Within r2SCAN on r2SCAN+rVV10 geometries, a free-standing (001) film of 6 cation layers cut from polar orthorhombic (Pca21) Hf0.5Zr0.5O2 (polar axis c, Hf and Zr in alternate planes, bare, faces named by its polarization as cut) (remark: not checked against measurements; the film left that phase as it relaxed, and what it became depends on the search) is found to have a slab energy in excess of the bulk crystal divided by the total area of both surfaces of 1.595 J/m2, an energy with respect to the bulk monoclinic (P21/c) phase of 494.1 meV per cation and a vacuum level (VL) offset of the +P face with respect to the −P face of -0.06 eV. a free-standing (001) slab of polar orthorhombic (Pca21) ZrO<sub>2</sub> with 6 cation layers (polar axis c, with 2 × (OH⁻ added on the positive face and H⁺ added on the negative face) per 27 Å² cell, faces named by its polarization as cut) was studied in HSE06 on r2SCAN+rVV10 geometries (remark: not checked against measurements; the film left that phase as it relaxed, and what it became depends on the search), where its surface excess energy per unit area relative to the parent crystal and gaseous H<sub>2</sub>O at 0 K, averaged over both sides equals 0.214 J/m2 and its total energy referenced to the bulk monoclinic (P21/c) crystal and isolated H<sub>2</sub>O molecules at T = 0 K equals 122.0 meV per cation. a free-standing (112) slab of tetragonal (P42/nmc) HfO<sub>2</sub> with 10 cation layers (indexed on a 3.6 × 3.6 × 5.2 Å cell, bare) was studied in one-shot HSE06 on r2SCAN+rVV10 orbitals and geometries (remark: not checked against measurements; the film left that phase as it relaxed, and what it became depends on the search), where its slab energy in excess of the bulk crystal divided by the total area of both surfaces equals 1.313 J/m2 and its energy with respect to the bulk monoclinic (P21/c) phase equals 453.4 meV per cation.